Simulation summary

We ran r2SCAN on rhombohedral BeS4TeZn4 (space group R3m) (ε_[11-20] = -1.2%, uniaxial) and found that its lowest optical phonon at the zone centre (negative if imaginary) is 37.63 cm⁻¹.